Calculated properties

- monoclinic RbCmP4O12 [No. 15]: DFT (r2SCAN) average QTAIM charge of Rb 0.91 e, ⟨q_Bader⟩(Cm) 2.35 e, average QTAIM charge of P 3.88 e, average QTAIM charge of O -1.56 e
- tetragonal Y2Ir3CuGa4 [No. 115]: DFT (r2SCAN) average QTAIM charge of Y 1.83 e, average QTAIM charge of Ir -1.58 e, average QTAIM charge of Cu -0.12 e, average QTAIM charge of Ga 0.30 e
- Ag4Sn2Se5 [R-3m]: r²SCAN+rVV10 average QTAIM charge of Ag 0.33 e, average QTAIM charge of Sn 0.97 e, average QTAIM charge of Se -0.66 e
- orthorhombic AgCuHfSe3 [No. 63]: DFT (r2SCAN) average QTAIM charge of Ag 0.49 e, average QTAIM charge of Cu 0.30 e, average QTAIM charge of Hf 2.06 e, average QTAIM charge of Se -0.95 e